DFT results

Ti13Ge3 [Pmm2, no. 25] was studied in r²SCAN, where its intraband plasma frequency equals 1.37 eV, its Fermi-surface rms average of vF equals 1.21 ×10⁵ m/s, its resistivity–mean free path product (ρλ) equals 34.4 ×10⁻¹⁶ Ω m², its minimum plasma energy ħω_p equals 1.22 eV, its maximum plasma frequency equals 1.56 eV and its ρλ product along the best axis equals 26.9 ×10⁻¹⁶ Ω m².
Sc6MnIr5 [Cmmm] was studied in r²SCAN, where its intraband plasma frequency equals 3.54 eV, its Fermi-surface rms average of vF equals 5.30 ×10⁵ m/s, its resistivity–mean free path product (ρλ) equals 22.7 ×10⁻¹⁶ Ω m², its minimum plasma energy ħω_p equals 3.13 eV, its maximum plasma frequency equals 4.14 eV and its ρλ product along the best axis equals 17.3 ×10⁻¹⁶ Ω m².
Ca2Ga3 [Fdd2, no. 43] was studied in r²SCAN, where its intraband plasma frequency equals 3.20 eV, its Fermi-surface rms average of vF equals 4.95 ×10⁵ m/s, its resistivity–mean free path product (ρλ) equals 25.8 ×10⁻¹⁶ Ω m², its minimum plasma energy ħω_p equals 2.80 eV, its maximum plasma frequency equals 3.81 eV and its ρλ product along the best axis equals 20.5 ×10⁻¹⁶ Ω m².
CuCo4S8 [F-43m, no. 216] was studied in r²SCAN, where its intraband plasma frequency equals 2.29 eV, its Fermi-surface rms average of vF equals 2.19 ×10⁵ m/s and its resistivity–mean free path product (ρλ) equals 23.7 ×10⁻¹⁶ Ω m².
YNiIn [Pnma, no. 62] was studied in r²SCAN, where its intraband plasma frequency equals 3.34 eV, its Fermi-surface rms average of vF equals 3.81 ×10⁵ m/s, its resistivity–mean free path product (ρλ) equals 18.1 ×10⁻¹⁶ Ω m², its minimum plasma energy ħω_p equals 2.72 eV, its maximum plasma frequency equals 3.69 eV and its ρλ product along the best axis equals 15.2 ×10⁻¹⁶ Ω m².
Within r²SCAN, Mg2TiRh4In [P4/mmm, no. 123] is found to have an intraband plasma frequency of 3.91 eV, a Fermi-surface rms average of vF of 5.97 ×10⁵ m/s, a resistivity–mean free path product (ρλ) of 21.4 ×10⁻¹⁶ Ω m², a minimum plasma energy ħω_p of 3.76 eV, a maximum plasma frequency of 4.20 eV and a ρλ product along the best axis of 19.6 ×10⁻¹⁶ Ω m².
Within r²SCAN, Ti16C5N3 [Cm, no. 8] is found to have an intraband plasma frequency of 1.74 eV, a Fermi-surface rms average of vF of 1.50 ×10⁵ m/s, a resistivity–mean free path product (ρλ) of 27.1 ×10⁻¹⁶ Ω m², a minimum plasma energy ħω_p of 1.30 eV, a maximum plasma frequency of 1.93 eV and a ρλ product along the best axis of 23.1 ×10⁻¹⁶ Ω m².
Within r²SCAN, Sc2Pd9Bi [P4/mmm, no. 123] is found to have an intraband plasma frequency of 2.78 eV, a Fermi-surface rms average of vF of 5.15 ×10⁵ m/s, a resistivity–mean free path product (ρλ) of 36.0 ×10⁻¹⁶ Ω m², a minimum plasma energy ħω_p of 2.11 eV, a maximum plasma frequency of 3.05 eV and a ρλ product along the best axis of 31.2 ×10⁻¹⁶ Ω m².